| formula | symmetry | theory | atomic volume [Å³ per atom] |
|---|---|---|---|
| Zr2FeCo | Fm-3m | r2SCAN meta-GGA | 16 |
| MgZnInBr5 | C2/c | r2SCAN+rVV10 | 30 |
| Ba2CdNpO6 | P21/c | r2SCAN meta-GGA | 16 |
| La3Mg | I4/mmm | r2SCAN meta-GGA | 33 |
| ZrFeGa | Imma | r2SCAN meta-GGA | 16 |
| IrBrCl2 | Cm | r2SCAN+rVV10 | 24 |
| AgSeS | P2/m | r2SCAN meta-GGA | 23 |
| Ca2CoAgN | P4/mmm | r2SCAN meta-GGA | 18 |
| BaPt2Zn5 | Immm | r2SCAN meta-GGA | 21 |
| Ga3Al7 | C2/m | r2SCAN meta-GGA | 16 |
| Fr2NaPuAt6 | Fm-3m | r2SCAN+rVV10 | 50 |
| Sc2RhCuAl4 | Amm2 | r2SCAN meta-GGA | 17 |
| Li4Y3SbS8 | R-3m | r2SCAN meta-GGA | 20 |
| Rb2MnPdBr6 | Fm-3m | r2SCAN+U+rVV10 | 29 |
| Hf5Te8 | C2/m | r2SCAN+rVV10 | 28 |
| MnGaAl | Amm2 | r2SCAN meta-GGA | 16 |